Task: estimate the DFT (r2SCAN) result for trigonal Nb2W3Mo4 in P-3m1, No. 164.
Answer: E_form -0.10 eV atom⁻¹

Task: estimate the DFT (r2SCAN) result for tetragonal Cu2CoSiTe4 in I-42m, No. 121.
Answer: E_form -0.10 eV atom⁻¹

Q: What does DFT (r2SCAN) give for CaPd4Si2 in P42/mnm?
A: The E_form is -0.77 eV atom⁻¹.

Experiment gives Au2Al (phase not stated) a formation enthalpy of -25 kcal/mol (298 K).
Task: estimate the DFT (r2SCAN) result for orthorhombic Au2Al in Pnma, No. 62.
Answer: E_form -0.27 eV atom⁻¹

Q: What does DFT (r2SCAN) give for triclinic GaZr2MoN5 in P1, No. 1?
A: The E_form is -1.19 eV atom⁻¹.

Task: estimate the DFT (r2SCAN) result for tetragonal Nb3Mo2C in P4/nmm, No. 129 (spin-unpolarized).
Answer: E_form -0.30 eV atom⁻¹

Q: What does DFT (r2SCAN) give for Ti4CoIr in C2/m?
A: The E_form is -0.52 eV atom⁻¹.

Task: estimate the r²SCAN+rVV10 result for monoclinic Ga2TeF4 in P21/c, No. 14.
Answer: E_form -2.29 eV atom⁻¹

Q: What does DFT (r2SCAN) give for La2MnCd2P4 in P21/m?
A: The E_form is -0.98 eV atom⁻¹.

Q: What does r²SCAN+rVV10 give for trigonal DyAl2PBr6 in P3, No. 143?
A: The E_form is -1.40 eV atom⁻¹.

Q: What does r²SCAN+U give for orthorhombic NiFeHfO5 in Pca21, No. 29?
A: The E_form is -2.26 eV atom⁻¹.

Task: estimate the r²SCAN+rVV10 result for Se2Br in Pnma.
Answer: E_form -0.05 eV atom⁻¹